r2SCAN's bands fitted to HSE06's (with spin-orbit coupling) run on Ge2 P3 Sb1 (space group No. 62), temperature: 300, bands: hse06, carriers: holes, doping: 19 finished: HSE06+SOC band gap of the bands used = 1.87 eV
r2SCAN's bands fitted to HSE06's (with spin-orbit coupling) run on CaHgO2 (space group R-3m), temperature: 300, bands: hse06, carriers: holes, doping: 19 finished: HSE06+SOC band gap of the bands used = 3.79 eV
r2SCAN's bands fitted to HSE06's (with spin-orbit coupling) run on GaAs (gallium arsenide), temperature: 300, bands: hse06, carriers: electrons, doping: 19 finished: HSE06+SOC band gap of the bands used = 1.20 eV
r2SCAN's bands fitted to HSE06's (with spin-orbit coupling) run on Mo1 S1 Se1 (space group No. 186), temperature: 300, bands: hse06, carriers: holes, doping: 19 finished: HSE06+SOC band gap of the bands used = 1.16 eV
r2SCAN's bands fitted to HSE06's (with spin-orbit coupling) run on Be2PdS3 (beryllium palladium sulfide) (space group No. 131), temperature: 300, bands: hse06, carriers: holes, doping: 19 finished: HSE06+SOC band gap of the bands used = 2.52 eV
r2SCAN's bands fitted to HSE06's (with spin-orbit coupling) run on spinel Sn3N4 (space group No. 227) finished: HSE06+SOC band gap of the bands used = 1.78 eV
r2SCAN's bands fitted to HSE06's (with spin-orbit coupling) run on sulvanite-type Cu3TaTe4, temperature: 300, bands: hse06, carriers: electrons, doping: 19 finished: HSE06+SOC band gap of the bands used = 1.65 eV
r2SCAN's bands fitted to HSE06's (with spin-orbit coupling) run on Ga2Al4O9 (gallium aluminum oxide) (space group No. 15), temperature: 300, bands: hse06, carriers: holes, doping: 19 finished: HSE06+SOC band gap of the bands used = 6.27 eV
r2SCAN's bands fitted to HSE06's (with spin-orbit coupling) run on MgZnO2 (magnesium zinc oxide) (space group No. 26), temperature: 300, bands: hse06, carriers: holes, doping: 19 finished: HSE06+SOC band gap of the bands used = 3.84 eV
r2SCAN's bands fitted to HSE06's (with spin-orbit coupling) run on BeO (beryllium oxide) (space group No. 58), temperature: 300, bands: hse06, carriers: holes, doping: 19 finished: HSE06+SOC band gap of the bands used = 9.40 eV
r2SCAN's bands fitted to HSE06's (with spin-orbit coupling) run on CsCu3O2 (cesium copper oxide) (space group No. 164), temperature: 300, bands: hse06, carriers: holes, doping: 19 finished: HSE06+SOC band gap of the bands used = 2.84 eV
r2SCAN's bands fitted to HSE06's (with spin-orbit coupling) run on LaGaH6 (lanthanum gallium hydride) (space group No. 148), temperature: 300, bands: hse06, carriers: holes, doping: 19 finished: HSE06+SOC band gap of the bands used = 2.37 eV
r2SCAN's bands fitted to HSE06's (with spin-orbit coupling) run on Zn3Ga2Se6 (zinc gallium selenide) (space group No. 146) finished: HSE06+SOC band gap of the bands used = 2.13 eV
r2SCAN's bands fitted to HSE06's (with spin-orbit coupling) run on Ba2Mg2SnN4 (space group Ibam), temperature: 300, bands: hse06, carriers: electrons, doping: 19 finished: HSE06+SOC band gap of the bands used = 2.69 eV
r2SCAN's bands fitted to HSE06's (with spin-orbit coupling) run on CuBe2GaS4 (copper beryllium gallium sulfide) (space group No. 82), temperature: 300, bands: hse06, carriers: holes, doping: 19 finished: HSE06+SOC band gap of the bands used = 3.35 eV
r2SCAN's bands fitted to HSE06's (with spin-orbit coupling) run on ZnBe4S5 (zinc beryllium sulfide) (space group No. 8), temperature: 300, bands: hse06, carriers: holes, doping: 19 finished: HSE06+SOC band gap of the bands used = 3.96 eV